Calculated properties

Formula	System	Method	Remark	Result
α-cristobalite SiO2(101) with 4.9 single silanols per nm²	reaction O-SiPh(OMe)2* + H2O → O-SiPh(OH)(OMe)* + MeOH (co-reactant's ligand exchange; following O-H* + SiPh(OMe)3 → O-SiPh(OMe)2* + MeOH; the grafted Si is bonded to one O of the surface), 1.63 nm² cell	transition-state theory on HSE06-D3(BJ)//r2SCAN+rVV10	r2SCAN+rVV10 missed its lab check on barriers; a higher saddle may lie on the way	log10 of the surface reaction rate constant in s⁻¹, starting from the adsorbed state, at 300 °C -0.5; log10 of the surface reaction rate constant in s⁻¹, starting from the adsorbed state, at 400 °C 1.2
Si(100)-(2×1), with one H on each dimer atom	etch step (*Ge)(*Si)(*SiH)SiF + HF(g) + H2O(g) → (*Ge)(*Si)SiF2 + *SiH2 + H2O(g) (HF breaking the Si-Si dimer bond, with H2O as the proton's relay; Ge in place of one of the site's Si neighbours), 1.18 nm² cell	transition-state theory on r2SCAN+rVV10	this method missed its lab check on barriers	log10 of the surface reaction rate constant in s⁻¹ at 25 °C, from the adsorbed state -4.7; log10 of the surface reaction rate constant in s⁻¹ at 250 °C, from the adsorbed state 2.0; log10 of the surface reaction rate constant in s⁻¹ at 600 °C, from the adsorbed state 5.6